Relaxed structures from a DFT study of C on Si's site at the Si core of the basal 90° Shockley partial in SiC (P63mc)

They can include metastable forms and reference structures, such as a clean host or a free molecule. Learned potentials proposed many of the starting structures, and made any amorphous part.

The defect in the dipole's cell (C449Si447), relaxed in r2SCAN:
896
Lattice="19.5304 -20.1947 -1.4829 17.7455 20.1947 1.5496 0 0 12.3107" pbc="T T T"
C 7.011 -2.98 -0.085
Si 5.332 -2.254 -0.105
C 19.096 -17.97 -0.038
Si 20.896 -17.345 -0.038
C 20.98 -15.451 -0.013
C 15.68 -15.429 -0.017
Si 17.456 -14.804 -0.01
Si 22.773 -14.826 -0.006
C 17.495 -12.91 0.012
C 22.813 -12.919 0.021
Si 15.732 -12.28 0.014
Si 21.04 -12.284 0.019
Si 26.388 -12.312 0.045
C 10.428 -10.421 0.024
C 15.735 -10.399 0.033
C 21.052 -10.388 0.039
Si 13.962 -9.782 0.033
Si 19.272 -9.759 0.041
Si 24.619 -9.744 0.049
C 8.648 -7.955 0.006
C 29.973 -7.825 0.049
Si 10.421 -7.359 0.038
C 31.813 -5.317 0.024
Si 6.935 -4.854 -0.033
Si 28.182 -4.575 0.033
C 33.732 -2.811 -0.012
C 28.179 -2.608 -0.001
Si 31.963 -2.152 -0.027
C 26.399 -10.394 0.051
C 13.942 -7.903 0.052
C 19.252 -7.862 0.061
C 24.617 -7.826 0.065
Si 15.697 -7.26 0.061
Si 21.024 -7.227 0.067
Si 26.4 -7.173 0.066
C 10.413 -5.51 0.062
C 15.646 -5.376 0.087
C 20.971 -5.335 0.089
C 26.388 -5.252 0.082
Si 12.14 -4.82 0.086
Si 17.394 -4.727 0.092
Si 22.741 -4.686 0.097
C 12.085 -2.935 0.134
C 17.281 -2.834 0.117
C 22.626 -2.794 0.129
Si 15.485 -2.219 0.127
Si 20.799 -2.185 0.123
C 20.586 -0.302 0.144
Si 18.778 0.323 0.132
Si 10.322 -2.409 0.157
Si 26.261 -2.026 0.173
C 15.26 -0.334 0.155
Si 13.431 0.278 0.2
Si 24.099 0.385 0.243
C 9.898 -0.575 0.453
C 25.951 -0.118 0.476
C 8.309 -0.559 1.1
C 29.556 -0.198 1.296
C 4.436 -2.876 1.446
Si 7.89 -2.392 1.441
Si 2.711 -2.214 1.448
C 2.928 -0.318 1.408
Si 4.757 0.293 1.363
Si 31.372 0.383 1.429
C 4.935 2.184 1.427
Si 6.776 2.768 1.437
Si 18.236 -17.334 1.503
C 23.654 -15.47 1.529
C 18.322 -15.442 1.524
Si 14.82 -14.787 1.525
Si 20.106 -14.812 1.529
C 14.85 -12.902 1.548
Si 13.086 -12.278 1.549
Si 7.767 -7.353 1.539
C 7.78 -5.496 1.521
C 30.997 -2.758 1.524
Si 34.665 -2.186 1.521
Si 29.207 -2.06 1.493
C 34.87 -0.292 1.485
Si 36.676 0.333 1.497
C 31.568 2.268 1.496
Si 33.346 2.877 1.509
Si 28.141 2.987 1.516
C 6.818 4.677 1.493
C 28.162 4.841 1.54
Si 29.936 5.434 1.536
C 12.206 9.778 1.55
Si 10.429 10.439 1.542
C 15.8 12.31 1.529
C 21.1 12.282 1.534
Si 17.584 12.932 1.526
Si 22.872 12.885 1.535
Si 12.242 12.975 1.526
C 17.643 14.825 1.503
C 22.908 14.762 1.511
Si 14.098 15.485 1.5
Si 19.434 15.452 1.499
C 19.552 17.349 1.467
Si 17.808 17.996 1.467
C 20.149 -12.912 1.554
C 25.487 -12.943 1.576
Si 18.38 -12.283 1.554
Si 23.711 -12.292 1.566
C 13.086 -10.411 1.567
C 18.388 -10.394 1.575
C 23.725 -10.386 1.583
Si 11.312 -9.81 1.566
Si 16.613 -9.766 1.576
Si 21.943 -9.751 1.583
Si 27.291 -9.744 1.593
C 11.302 -7.948 1.577
C 16.589 -7.876 1.597
C 21.93 -7.846 1.602
C 27.296 -7.816 1.6
Si 13.054 -7.3 1.593
Si 18.353 -7.242 1.603
Si 23.709 -7.203 1.607
Si 29.08 -7.17 1.587
C 13.02 -5.426 1.62
C 18.297 -5.354 1.627
C 23.67 -5.303 1.628
C 29.094 -5.238 1.573
Si 9.543 -4.919 1.602
Si 14.754 -4.753 1.63
Si 20.056 -4.711 1.633
Si 30.924 -4.66 1.559
Si 25.451 -4.635 1.629
C 10.511 2.085 1.649
Si 12.305 2.769 1.649
Si 17.704 2.837 1.643
C 12.237 4.672 1.605
C 17.616 4.726 1.614
C 22.919 4.763 1.615
Si 8.626 5.288 1.561
Si 14.021 5.331 1.605
Si 19.38 5.365 1.61
Si 24.665 5.42 1.601
C 8.635 7.221 1.554
C 13.992 7.239 1.579
C 19.339 7.258 1.586
C 24.643 7.292 1.58
C 29.947 7.307 1.558
Si 12.204 7.864 1.57
Si 17.559 7.879 1.58
Si 22.87 7.891 1.582
Si 28.177 7.915 1.563
C 17.55 9.771 1.557
C 22.857 9.763 1.564
Si 15.776 10.407 1.551
Si 21.089 10.395 1.557
Si 26.397 10.376 1.567
C 9.558 -3.088 1.667
C 14.654 -2.86 1.663
C 19.938 -2.819 1.658
C 25.359 -2.734 1.668
Si 12.87 -2.261 1.683
Si 18.13 -2.201 1.658
Si 23.493 -2.151 1.671
C 17.927 -0.316 1.673
C 23.228 -0.277 1.727
Si 16.111 0.309 1.685
Si 21.429 0.34 1.686
C 15.941 2.201 1.652
C 21.251 2.231 1.651
C 26.439 2.208 1.683
Si 22.986 2.882 1.652
C 12.58 -0.378 1.766
Si 10.707 0.185 1.893
C 26.63 0.602 1.902
Si 7.492 0.207 2.747
Si 28.683 0.545 2.725
C 5.618 -0.36 2.873
C 19.096 -17.97 3.039
Si 20.896 -17.345 3.039
Si 6.935 -4.854 3.045
C 7.011 -2.98 2.993
Si 5.332 -2.254 2.973
C 32.218 -0.264 2.969
Si 2.069 0.321 2.956
Si 34.021 0.347 3.017
C 7.684 2.105 2.967
C 2.237 2.213 2.979
C 34.195 2.237 3.044
C 28.963 2.362 3.034
Si 4.052 2.827 2.974
Si 30.736 2.922 3.038
Si 5.928 5.334 3.033
C 14.975 14.842 3.043
C 20.289 14.807 3.043
Si 22.07 15.421 3.04
Si 16.777 15.466 3.038
C 16.892 17.363 3.011
C 20.98 -15.451 3.064
C 15.68 -15.428 3.06
Si 17.456 -14.803 3.066
Si 22.773 -14.826 3.072
C 17.495 -12.909 3.089
C 22.813 -12.919 3.099
Si 15.732 -12.279 3.09
Si 21.04 -12.284 3.097
Si 26.388 -12.312 3.123
C 10.428 -10.42 3.102
C 15.735 -10.399 3.11
C 21.052 -10.388 3.117
C 26.399 -10.393 3.129
Si 13.962 -9.782 3.11
Si 19.272 -9.759 3.118
Si 24.619 -9.743 3.126
C 8.648 -7.954 3.084
C 13.942 -7.903 3.129
C 19.252 -7.862 3.139
C 24.617 -7.825 3.142
C 29.973 -7.824 3.128
Si 10.42 -7.359 3.116
Si 15.697 -7.26 3.139
Si 21.024 -7.227 3.144
Si 26.4 -7.172 3.142
C 10.413 -5.51 3.14
C 31.811 -5.315 3.102
Si 28.18 -4.575 3.107
C 33.731 -2.811 3.066
C 28.176 -2.608 3.063
Si 31.962 -2.15 3.05
Si 9.544 2.692 3.139
C 9.527 4.627 3.118
C 25.552 4.806 3.129
C 30.795 4.799 3.07
Si 11.32 5.296 3.134
Si 16.71 5.353 3.147
Si 22.03 5.382 3.149
Si 27.298 5.456 3.089
C 11.31 7.22 3.111
C 16.671 7.252 3.122
C 21.995 7.267 3.125
C 27.293 7.318 3.099
Si 9.53 7.867 3.094
Si 14.885 7.872 3.115
Si 20.22 7.883 3.121
Si 25.52 7.907 3.113
C 9.536 9.79 3.082
C 14.882 9.772 3.093
C 20.207 9.767 3.099
C 25.511 9.768 3.107
Si 13.105 10.417 3.086
Si 18.438 10.403 3.092
Si 23.738 10.383 3.1
C 13.126 12.329 3.068
C 18.457 12.299 3.069
C 23.74 12.257 3.08
Si 14.919 12.945 3.064
Si 20.234 12.917 3.068
C 15.646 -5.376 3.164
C 20.972 -5.335 3.166
C 26.387 -5.251 3.154
Si 12.14 -4.82 3.163
Si 17.394 -4.727 3.17
Si 22.741 -4.686 3.173
C 12.085 -2.935 3.212
C 17.281 -2.834 3.195
C 22.626 -2.794 3.204
Si 10.322 -2.409 3.235
Si 15.485 -2.219 3.205
Si 20.799 -2.185 3.199
Si 26.259 -2.021 3.169
C 15.26 -0.334 3.233
C 20.587 -0.302 3.219
C 25.968 -0.104 3.2
Si 18.778 0.323 3.21
Si 24.096 0.39 3.243
C 13.247 2.17 3.201
C 18.608 2.215 3.186
C 23.865 2.267 3.193
Si 15.022 2.817 3.186
Si 20.359 2.852 3.184
Si 25.578 2.937 3.176
C 14.936 4.709 3.15
C 20.276 4.738 3.154
Si 13.431 0.278 3.278
C 9.898 -0.575 3.531
C 8.309 -0.559 4.178
C 29.553 -0.191 4.332
Si 4.757 0.293 4.44
C 4.436 -2.876 4.524
Si 7.89 -2.392 4.519
Si 2.711 -2.214 4.526
C 2.928 -0.318 4.486
Si 31.369 0.385 4.479
C 4.935 2.184 4.505
Si 6.776 2.768 4.514
C 19.552 17.349 4.545
Si 17.808 17.995 4.544
C 18.001 19.891 4.517
Si 18.237 -17.334 4.579
C 23.654 -15.47 4.607
C 18.323 -15.442 4.601
Si 14.829 -14.778 4.604
Si 20.106 -14.812 4.607
C 14.855 -12.895 4.626
C 20.149 -12.912 4.631
Si 13.09 -12.274 4.628
Si 18.38 -12.283 4.632
Si 23.711 -12.292 4.644
C 13.087 -10.408 4.645
Si 11.312 -9.809 4.644
Si 7.767 -7.353 4.616
C 7.78 -5.496 4.599
Si 30.921 -4.657 4.637
C 30.991 -2.755 4.602
Si 34.665 -2.185 4.598
Si 29.198 -2.049 4.565
C 34.87 -0.292 4.559
Si 36.676 0.333 4.573
C 31.567 2.27 4.567
Si 33.346 2.878 4.583
Si 28.155 3.02 4.606
C 6.818 4.677 4.571
C 28.176 4.866 4.618
Si 8.626 5.288 4.638
Si 29.943 5.447 4.616
C 8.635 7.221 4.632
C 29.952 7.316 4.636
Si 12.204 7.864 4.647
Si 28.178 7.917 4.64
C 12.206 9.778 4.628
C 17.55 9.771 4.635
C 22.857 9.763 4.642
Si 10.429 10.44 4.62
Si 15.776 10.407 4.628
Si 21.089 10.395 4.635
Si 26.397 10.377 4.644
C 15.8 12.31 4.606
C 21.1 12.282 4.611
Si 17.584 12.932 4.604
Si 22.872 12.886 4.613
Si 12.241 12.976 4.604
C 17.643 14.825 4.581
C 22.908 14.762 4.588
Si 14.097 15.486 4.578
Si 19.434 15.452 4.577
C 25.487 -12.943 4.654
C 18.388 -10.393 4.652
C 23.725 -10.385 4.661
Si 16.613 -9.765 4.653
Si 21.943 -9.75 4.66
Si 27.291 -9.743 4.671
C 11.302 -7.947 4.655
C 16.589 -7.875 4.674
C 21.932 -7.844 4.68
C 27.295 -7.813 4.678
Si 13.054 -7.3 4.671
Si 18.354 -7.241 4.681
Si 23.711 -7.199 4.684
Si 29.079 -7.168 4.665
C 13.021 -5.426 4.698
C 18.298 -5.354 4.704
C 23.675 -5.295 4.703
C 29.091 -5.233 4.65
Si 9.543 -4.919 4.68
Si 14.754 -4.753 4.708
Si 20.057 -4.711 4.71
Si 25.455 -4.618 4.694
C 9.558 -3.088 4.745
C 14.654 -2.86 4.741
C 19.94 -2.818 4.735
C 25.372 -2.697 4.717
Si 18.131 -2.201 4.736
Si 23.502 -2.144 4.739
C 10.511 2.085 4.727
C 15.941 2.201 4.73
C 21.254 2.231 4.726
C 26.422 2.404 4.735
Si 12.305 2.769 4.726
Si 17.704 2.837 4.721
Si 22.99 2.878 4.727
C 12.237 4.672 4.683
C 17.616 4.726 4.692
C 22.922 4.76 4.691
Si 14.021 5.331 4.683
Si 19.38 5.365 4.688
Si 24.667 5.419 4.672
C 13.992 7.239 4.657
C 19.34 7.258 4.663
C 24.645 7.291 4.654
Si 17.559 7.879 4.658
Si 22.871 7.89 4.659
Si 12.87 -2.261 4.761
C 12.581 -0.378 4.844
C 17.928 -0.316 4.75
C 23.266 -0.268 4.779
Si 16.113 0.309 4.763
Si 21.444 0.343 4.752
Si 26.638 0.571 4.945
Si 10.707 0.185 4.971
Si 7.492 0.207 5.824
Si 28.823 0.554 5.877
C 5.618 -0.36 5.951
C 32.213 -0.262 6.036
Si 2.069 0.321 6.033
C 7.684 2.105 6.044
C 19.096 -17.97 6.116
Si 20.896 -17.345 6.117
C 20.98 -15.45 6.142
C 15.686 -15.425 6.138
Si 17.459 -14.802 6.144
Si 22.773 -14.825 6.149
Si 6.935 -4.854 6.123
C 7.011 -2.98 6.071
C 33.73 -2.81 6.143
C 28.169 -2.599 6.15
Si 5.332 -2.254 6.051
Si 31.96 -2.149 6.125
Si 34.02 0.349 6.088
C 2.236 2.213 6.056
C 34.195 2.238 6.119
C 29.006 2.399 6.117
Si 4.052 2.827 6.052
Si 30.761 2.943 6.119
C 30.81 4.816 6.148
Si 5.928 5.334 6.111
C 13.126 12.329 6.145
C 18.458 12.299 6.147
Si 14.919 12.945 6.142
Si 20.234 12.918 6.145
C 14.974 14.842 6.12
C 20.289 14.807 6.121
Si 22.07 15.421 6.118
Si 16.777 15.466 6.116
C 16.892 17.364 6.089
C 17.497 -12.908 6.167
C 22.813 -12.919 6.176
Si 15.735 -12.277 6.168
Si 21.04 -12.284 6.174
Si 26.388 -12.311 6.2
C 10.428 -10.418 6.18
C 15.735 -10.397 6.188
C 21.052 -10.387 6.194
C 26.398 -10.392 6.206
Si 13.962 -9.78 6.189
Si 19.272 -9.758 6.196
Si 24.619 -9.742 6.204
C 8.648 -7.955 6.162
C 13.942 -7.901 6.208
C 19.253 -7.861 6.216
C 24.616 -7.823 6.219
C 29.972 -7.823 6.205
Si 10.42 -7.359 6.194
Si 15.697 -7.259 6.217
Si 21.025 -7.225 6.222
Si 26.398 -7.166 6.218
C 10.413 -5.51 6.218
C 15.647 -5.375 6.242
C 20.974 -5.333 6.244
C 31.811 -5.315 6.178
C 26.382 -5.24 6.23
Si 12.14 -4.821 6.241
Si 17.395 -4.726 6.248
Si 22.745 -4.683 6.25
Si 28.18 -4.57 6.188
Si 9.544 2.692 6.217
C 9.527 4.627 6.196
C 14.937 4.709 6.228
C 20.278 4.737 6.232
C 25.544 4.834 6.22
Si 11.32 5.297 6.211
Si 16.711 5.353 6.225
Si 22.033 5.381 6.227
Si 27.299 5.465 6.17
C 11.31 7.221 6.188
C 16.672 7.252 6.2
C 21.997 7.267 6.202
C 27.295 7.324 6.178
Si 9.53 7.867 6.172
Si 14.885 7.872 6.193
Si 20.221 7.883 6.198
Si 25.519 7.908 6.191
C 9.536 9.791 6.16
C 14.882 9.772 6.171
C 20.208 9.767 6.177
C 25.51 9.769 6.184
Si 13.105 10.417 6.164
Si 18.438 10.403 6.17
Si 23.738 10.384 6.178
C 23.739 12.257 6.157
C 12.085 -2.935 6.289
C 17.283 -2.834 6.273
C 22.635 -2.788 6.278
Si 10.322 -2.409 6.313
Si 15.486 -2.219 6.282
Si 20.805 -2.183 6.275
Si 26.233 -2.064 6.281
C 15.261 -0.334 6.311
C 20.6 -0.3 6.291
Si 18.784 0.324 6.285
C 13.248 2.17 6.279
C 18.61 2.215 6.263
C 23.866 2.263 6.275
Si 15.022 2.817 6.264
Si 20.361 2.851 6.261
Si 25.565 2.976 6.266
C 25.848 -0.216 6.439
Si 13.432 0.278 6.356
Si 24.059 0.375 6.35
C 9.898 -0.575 6.609
C 8.309 -0.559 7.255
C 29.617 -0.194 7.447
Si 4.756 0.293 7.518
C 4.435 -2.876 7.602
Si 7.89 -2.392 7.597
Si 2.711 -2.214 7.604
Si 29.208 -2.049 7.649
C 2.927 -0.318 7.564
C 34.869 -0.291 7.635
Si 36.675 0.333 7.649
Si 31.404 0.386 7.572
C 4.935 2.184 7.583
C 31.582 2.274 7.648
Si 6.776 2.768 7.592
C 6.818 4.677 7.648
C 19.552 17.349 7.622
Si 17.808 17.996 7.622
C 18.001 19.892 7.594
Si 18.239 -17.333 7.658
C 23.654 -15.47 7.685
C 18.325 -15.441 7.68
Si 14.83 -14.778 7.681
Si 20.107 -14.811 7.685
C 14.855 -12.895 7.704
C 20.149 -12.911 7.709
C 25.487 -12.943 7.731
Si 13.09 -12.274 7.706
Si 18.381 -12.282 7.71
Si 23.711 -12.292 7.721
C 13.087 -10.407 7.724
C 18.388 -10.393 7.73
C 23.725 -10.385 7.738
Si 11.312 -9.809 7.722
Si 16.613 -9.765 7.732
Si 21.942 -9.75 7.738
Si 27.29 -9.741 7.748
C 11.302 -7.947 7.733
Si 7.767 -7.353 7.694
Si 13.054 -7.3 7.749
Si 29.079 -7.167 7.743
C 7.78 -5.496 7.677
C 29.092 -5.233 7.728
Si 30.923 -4.659 7.715
C 30.997 -2.759 7.68
Si 34.665 -2.185 7.675
Si 33.355 2.881 7.662
Si 28.164 3.02 7.68
C 28.177 4.868 7.697
Si 8.625 5.288 7.716
Si 29.947 5.45 7.693
C 8.635 7.221 7.71
C 13.992 7.239 7.735
C 19.341 7.257 7.741
C 24.643 7.3 7.737
C 29.953 7.319 7.714
Si 12.204 7.865 7.725
Si 17.559 7.879 7.735
Si 22.869 7.893 7.738
Si 28.179 7.919 7.719
C 12.206 9.779 7.705
C 17.551 9.771 7.713
C 22.856 9.765 7.72
Si 10.429 10.441 7.698
Si 15.776 10.407 7.706
Si 21.089 10.396 7.712
Si 26.396 10.376 7.723
C 15.8 12.31 7.684
C 21.1 12.283 7.689
Si 17.584 12.932 7.682
Si 22.872 12.886 7.691
Si 12.241 12.976 7.681
C 17.643 14.825 7.659
C 22.908 14.763 7.666
Si 14.097 15.486 7.655
Si 19.434 15.452 7.654
C 16.59 -7.875 7.752
C 21.93 -7.846 7.758
C 27.294 -7.809 7.755
Si 18.354 -7.241 7.759
Si 23.708 -7.202 7.762
C 13.021 -5.426 7.776
C 18.3 -5.353 7.782
C 23.669 -5.301 7.783
Si 9.543 -4.919 7.758
Si 14.754 -4.753 7.786
Si 20.06 -4.709 7.788
Si 25.449 -4.634 7.786
C 9.558 -3.088 7.822
C 14.654 -2.86 7.819
C 19.945 -2.816 7.813
C 25.359 -2.733 7.825
Si 12.87 -2.261 7.838
Si 18.134 -2.2 7.813
Si 23.497 -2.148 7.827
C 17.935 -0.315 7.827
Si 16.116 0.309 7.84
Si 21.433 0.341 7.842
C 10.511 2.085 7.804
C 15.942 2.201 7.808
C 21.252 2.23 7.807
C 26.428 2.392 7.802
Si 12.305 2.769 7.804
Si 17.706 2.836 7.799
Si 22.989 2.877 7.808
C 12.237 4.672 7.76
C 17.617 4.725 7.769
C 22.922 4.761 7.771
Si 14.021 5.331 7.76
Si 19.382 5.364 7.766
Si 24.663 5.432 7.758
C 12.58 -0.378 7.921
C 23.235 -0.272 7.882
Si 10.707 0.185 8.048
Si 26.629 0.549 8.044
Si 7.491 0.207 8.902
C 5.618 -0.36 9.029
Si 28.832 0.546 8.956
C 7.011 -2.98 9.148
Si 5.332 -2.254 9.128
C 32.233 -0.263 9.125
Si 2.067 0.321 9.111
C 7.684 2.105 9.122
C 2.235 2.213 9.134
Si 4.052 2.827 9.13
C 19.096 -17.97 9.196
Si 20.896 -17.345 9.195
C 20.98 -15.45 9.22
C 15.685 -15.426 9.216
Si 17.459 -14.802 9.222
Si 22.773 -14.825 9.227
C 17.497 -12.908 9.245
Si 15.734 -12.277 9.247
C 8.648 -7.954 9.239
Si 6.935 -4.854 9.2
C 33.734 -2.812 9.221
C 28.172 -2.6 9.231
Si 31.966 -2.15 9.204
Si 34.029 0.349 9.172
C 34.2 2.239 9.199
C 29.006 2.392 9.195
Si 30.764 2.942 9.196
C 30.81 4.815 9.226
Si 5.928 5.334 9.188
Si 27.3 5.464 9.248
Si 9.529 7.868 9.249
C 9.535 9.792 9.237
C 14.882 9.772 9.248
Si 13.105 10.417 9.241
Si 18.438 10.403 9.248
C 13.126 12.329 9.223
C 18.457 12.299 9.225
C 23.739 12.257 9.235
Si 14.919 12.945 9.219
Si 20.234 12.918 9.223
C 14.975 14.841 9.197
C 20.289 14.807 9.199
Si 22.07 15.421 9.196
Si 16.777 15.466 9.193
C 16.892 17.364 9.166
C 22.813 -12.919 9.254
Si 21.04 -12.284 9.253
Si 26.388 -12.311 9.278
C 10.428 -10.42 9.258
C 15.735 -10.398 9.266
C 21.052 -10.388 9.273
C 26.399 -10.392 9.284
Si 13.962 -9.781 9.267
Si 19.272 -9.758 9.274
Si 24.619 -9.742 9.282
C 13.942 -7.902 9.286
C 19.253 -7.861 9.294
C 24.617 -7.824 9.298
C 29.972 -7.824 9.282
Si 10.42 -7.359 9.272
Si 15.697 -7.259 9.295
Si 21.025 -7.226 9.3
Si 26.399 -7.168 9.3
C 10.413 -5.51 9.296
C 15.647 -5.375 9.32
C 20.974 -5.333 9.323
C 31.812 -5.317 9.256
C 26.383 -5.243 9.317
Si 12.14 -4.821 9.319
Si 17.395 -4.727 9.325
Si 22.744 -4.684 9.331
Si 28.181 -4.571 9.267
C 17.283 -2.834 9.35
C 18.61 2.215 9.343
Si 9.544 2.692 9.294
Si 15.022 2.817 9.341
Si 20.361 2.851 9.341
Si 25.57 2.971 9.341
C 9.527 4.627 9.274
C 14.937 4.709 9.305
C 20.278 4.737 9.311
C 25.546 4.831 9.297
Si 11.32 5.297 9.289
Si 16.711 5.353 9.302
Si 22.033 5.381 9.306
C 11.309 7.221 9.266
C 16.672 7.251 9.277
C 21.997 7.266 9.281
C 27.295 7.324 9.256
Si 14.885 7.872 9.27
Si 20.221 7.882 9.277
Si 25.52 7.907 9.273
C 20.208 9.766 9.255
C 25.51 9.768 9.264
Si 23.738 10.383 9.256
C 12.085 -2.935 9.367
C 22.634 -2.789 9.365
Si 10.322 -2.409 9.39
Si 15.486 -2.219 9.359
Si 20.804 -2.183 9.358
Si 26.234 -2.065 9.374
C 15.261 -0.334 9.387
C 20.597 -0.3 9.381
Si 13.432 0.278 9.432
Si 18.783 0.324 9.368
Si 24.061 0.374 9.442
C 13.248 2.17 9.356
C 23.869 2.262 9.354
C 25.852 -0.213 9.56
C 9.898 -0.575 9.686
C 8.309 -0.559 10.333
C 29.621 -0.2 10.525
C 2.927 -0.318 10.641
Si 4.756 0.293 10.596
Si 18.237 -17.334 10.737
C 4.435 -2.876 10.679
Si 7.89 -2.392 10.674
Si 2.711 -2.214 10.681
Si 29.212 -2.053 10.728
C 34.868 -0.291 10.72
Si 36.675 0.333 10.731
Si 31.404 0.383 10.651
C 4.935 2.184 10.66
C 31.582 2.272 10.727
Si 6.776 2.768 10.67
Si 33.354 2.88 10.741
C 6.818 4.677 10.726
C 17.643 14.825 10.736
C 22.908 14.762 10.744
Si 14.098 15.485 10.732
Si 19.434 15.452 10.732
C 19.551 17.35 10.7
Si 17.807 17.996 10.699
C 17.998 19.892 10.672
C 23.654 -15.47 10.762
C 18.323 -15.442 10.758
Si 14.827 -14.78 10.759
Si 20.106 -14.812 10.763
C 14.853 -12.897 10.781
C 20.149 -12.912 10.787
C 25.487 -12.943 10.809
Si 13.088 -12.278 10.784
Si 18.38 -12.283 10.788
Si 23.711 -12.292 10.799
C 13.086 -10.41 10.802
C 18.388 -10.394 10.808
C 23.725 -10.386 10.816
Si 11.312 -9.81 10.8
Si 16.613 -9.766 10.81
Si 21.943 -9.75 10.816
Si 27.291 -9.744 10.826
C 11.302 -7.948 10.811
C 16.589 -7.876 10.83
C 21.931 -7.845 10.835
C 27.296 -7.814 10.833
Si 7.767 -7.353 10.772
Si 13.054 -7.3 10.826
Si 18.353 -7.242 10.836
Si 23.711 -7.201 10.841
Si 29.08 -7.169 10.82
C 7.78 -5.496 10.754
C 29.094 -5.236 10.806
Si 9.543 -4.919 10.835
Si 30.925 -4.661 10.792
C 31 -2.762 10.757
Si 34.665 -2.185 10.754
Si 28.164 3.018 10.756
C 12.237 4.672 10.838
C 17.616 4.726 10.847
C 28.178 4.866 10.774
Si 8.625 5.288 10.794
Si 14.021 5.331 10.838
Si 19.38 5.365 10.844
Si 24.669 5.413 10.843
Si 29.946 5.448 10.77
C 8.635 7.221 10.787
C 13.992 7.239 10.812
C 19.34 7.257 10.819
C 24.646 7.288 10.819
C 29.953 7.317 10.791
Si 12.204 7.865 10.803
Si 17.559 7.879 10.813
Si 22.871 7.889 10.817
Si 28.178 7.916 10.797
C 12.206 9.779 10.783
C 17.55 9.771 10.79
C 22.858 9.762 10.798
Si 10.429 10.44 10.775
Si 15.776 10.407 10.783
Si 21.09 10.395 10.79
Si 26.397 10.377 10.801
C 15.8 12.31 10.761
C 21.1 12.282 10.767
Si 17.584 12.932 10.759
Si 22.872 12.885 10.769
Si 12.242 12.975 10.759
C 13.021 -5.426 10.853
C 18.298 -5.354 10.86
C 23.673 -5.298 10.863
Si 14.754 -4.753 10.863
Si 20.057 -4.711 10.866
Si 25.454 -4.624 10.876
C 9.558 -3.088 10.9
C 14.654 -2.86 10.896
C 19.94 -2.818 10.891
C 25.37 -2.709 10.928
Si 12.87 -2.261 10.916
Si 18.131 -2.201 10.891
Si 23.502 -2.145 10.914
C 17.928 -0.316 10.905
Si 16.112 0.309 10.917
Si 21.442 0.341 10.931
C 10.511 2.085 10.882
C 15.941 2.201 10.885
C 21.254 2.23 10.886
C 26.43 2.395 10.879
Si 12.305 2.769 10.881
Si 17.704 2.837 10.876
Si 22.991 2.876 10.888
C 22.923 4.758 10.851
C 12.581 -0.378 10.998
C 23.26 -0.269 10.983
Si 10.707 0.185 11.126
Si 26.639 0.56 11.161
Si 7.492 0.207 11.98
Si 28.82 0.541 12.019
C 5.618 -0.36 12.106
C 32.212 -0.264 12.215
Si 2.068 0.321 12.189
C 7.684 2.105 12.2
C 2.236 2.213 12.212
Si 4.052 2.827 12.207
C 16.892 17.364 12.244
Si 34.019 0.348 12.256
C 34.195 2.237 12.279
C 29.003 2.385 12.27
Si 30.758 2.938 12.272
C 30.806 4.811 12.303
Si 5.928 5.334 12.266
Si 27.297 5.454 12.325
C 11.31 7.221 12.343
C 27.293 7.317 12.334
Si 9.53 7.867 12.327
Si 14.885 7.872 12.348
Si 25.52 7.907 12.35
C 9.536 9.79 12.315
C 14.882 9.772 12.326
C 20.207 9.767 12.332
C 25.511 9.768 12.341
Si 13.105 10.417 12.319
Si 18.438 10.403 12.326
Si 23.738 10.383 12.333
C 13.126 12.329 12.301
C 18.457 12.299 12.302
C 23.74 12.257 12.313
Si 14.919 12.945 12.297
Si 20.234 12.917 12.301
C 14.975 14.841 12.275
C 20.289 14.807 12.276
Si 22.07 15.421 12.273
Si 16.777 15.466 12.271
C 13.247 2.17 12.434
C 18.608 2.215 12.419
C 23.864 2.262 12.436
Si 9.544 2.692 12.372
Si 15.021 2.817 12.419
Si 20.36 2.851 12.418
Si 25.581 2.918 12.441
C 9.527 4.627 12.351
C 14.936 4.709 12.383
C 20.276 4.737 12.388
C 25.554 4.797 12.392
Si 11.32 5.297 12.367
Si 16.71 5.353 12.38
Si 22.031 5.381 12.383
C 16.671 7.252 12.355
C 21.995 7.266 12.358
Si 20.22 7.883 12.354
C 18.001 19.892 13.751
